Calculated properties

Calculations on a free-standing (001) slab of monoclinic (P21/c) HfO₂ with 6 cation layers (2×1 cell, bare, doped with 1 Al for Hf and 1 interstitial H per 53 Å² cell, dopants in the outermost cation layer) with LDA on r2SCAN+rVV10 geometries (remark: not checked against measurements) yield a solution energy (taking up corundum and H2O and giving off monoclinic HfO2) of -1.478 eV per Al and a change on doping in the vacuum-level step (face near the dopants minus far face) of -0.15 eV.
With PBEsol on r2SCAN+rVV10 geometries, we obtain for a t-ZrO₂ (101) slab in vacuum (P42/nmc, 6 cation layers) (Miller indices referred to a 3.6 × 3.6 × 5.2 Å cell, clean surfaces, 2 Al substituting for Zr and 1 O vacancy per 45 Å² cell, dopants in the central layers) (remark: not checked against measurements; the doped film is only metastable) a solution energy (taking up corundum and giving off monoclinic ZrO2) of 1.141 eV per Al and a magnitude of the change on doping in the vacuum-level step of 0.08 eV.